DFT results

Calculations on NiSO3·5H2O [P1, #1] with r²SCAN+rVV10 yield a shear modulus of 19 GPa and a modulus of elasticity in tension of 51 GPa. With r2SCAN, we obtain for Zn2Sr2SiN4 [Pc, #7] a calculated density of 5.07 g/cc, a formation energy ΔE_cp relative to the most competing phases of 152 meV atom⁻¹ and an energy of cohesion of 4.08 eV per atom. Calculations on NiTl2GeO5 [P-1, #2] with r²SCAN+U yield an average volume per atom of 14.3 A^3/atom. Calculations on the (111) surface of FeMn3 [P4/mmm, #123] with r2SCAN yield a work function Φ of 4.64 eV. With r2SCAN, we obtain for MoZrO4 [P2_1/c, #14] a maximum magnetic moment on an individual atom of 0.44 μB, a J_s of 0.00 T and a FM stabilisation energy against the most favourable competing order of -11.6 meV per magnetic atom. Calculations on Cs8AuTl3In5Ga3 [R3c] with r²SCAN+rVV10 yield an incompressibility of 14 GPa. Calculations on ThCr2Si2-type Pd2BaAs2 [I4/mmm, #139] with the RPA on formation and cohesion (on r²SCAN's orbitals) yield a cohesive energy E_coh from ACFDT-RPA of 3.72 eV per atom. Calculations on Ga2SbAs [Pna21] with r²SCAN+rVV10 yield a formation energy of -0.30 eV per atom. Calculations on ZnBiLaO4 [Pc, #7] with r²SCAN+rVV10 yield an average volume per atom of 14.7 A^3/atom. With r²SCAN+rVV10, we obtain for SnNiLa2S6 [P2_1/c, #14] a maximum magnetic moment on an individual atom of 1.41 μB, a J_s of 0.00 T and a FM stabilisation energy against the most favourable competing order of -4 meV per magnetic atom. Calculations on Cr3Tb3Te4 [R-3m, #166] with r2SCAN (remark: 4f moments left out; the magnetic order is undecided) yield a magnetic moment per atom of 0.00 μB per atom. With r2SCAN, we obtain for Ir24Ho8B5 [Pm-3m, #221] a shear modulus of 130.2 GPa and a modulus of elasticity in tension of 332 GPa. Calculations on Cs2MnInF6 [P42/mmc] with r2SCAN yield a magnetic moment per atom of 0.00 μB per atom. Calculations on AlLuO2F2 [C2/c, #15] with r2SCAN yield a high-frequency dielectric constant ε_∞ (r2SCAN) of 2.95. Calculations on MoLaN3 [R-3, #148] with r2SCAN yield an incompressibility of 139 GPa. Calculations on Nb3N4 [C2/m, #12] (no spin) with r2SCAN yield a calculated density of 6.86 g/cc, an energy of cohesion of 6.66 eV per atom and a DOS at E_F of 0.216 per eV per atom.